WS₂ monolayer contacted by RhTe₂ by r²SCAN+rVV10 -> ideal work of separation (unrelaxed) 0.321 J/m², interfacial separation d_int 3.373 Å, contact work function 5.159 eV, shift of the vacuum level caused by the 2D overlayer -0.252 eV
Rh on O-terminated diamond(111) by r2SCAN -> interface energy per unit area -0.16 J/m²